Calculated properties

Cd3IBr5 (Cm, no. 8); HSE06 with spin-orbit coupling; HSE06 Rashba coefficient αR at the VBM 0.22 eV Å; HSE06 overall share of conduction-band-edge spins along a single axis 51 %; HSE06+SOC band gap indirectness (E_dir − Eg) 0.15 eV; overall single-axis fraction of the VBM spin texture (HSE06) 99 %; ΔE_valley (VBM, HSE06) 0.000 meV
BiCsF4 (Cmc2_1, no. 36); HSE06 with spin-orbit coupling; HSE06 Rashba coefficient αR at the VBM 0.11 eV Å; HSE06 overall share of conduction-band-edge spins along a single axis 100 %; HSE06+SOC band gap indirectness (E_dir − Eg) 0.01 eV; overall single-axis fraction of the VBM spin texture (HSE06) 100 %; ΔE_valley (VBM, HSE06) 0.000 meV